At the PBEsol on HSE06 geometries level, a Sc–W defect pair (Sc_Hf–W_Hf) in monoclinic HfO2 (P2_1/c, No. 14) (charge -1, spin 1, about C1 symmetry, nucleus: Hf with 7 O at 2.05 to 2.25 Å, 3.41 Å from the atom with the most spin) (remark: hardly checked against measurements for such a metal; the isotropic part lacks core polarization) shows an isotropic component of the ¹⁷⁷Hf hyperfine tensor of 10.8 MHz and a ¹⁷⁷Hf anisotropic hyperfine parameter b (A∥ = a + 2b) of 0.28 MHz.